DFT results

When SiH2(NEt2)2 adsorbed on bare Cu(111) (coverage 0.67 per nm², intact) is calculated with vdW-DF2, the shortest bond from adsorbate H to surface Cu is 1.91 Å.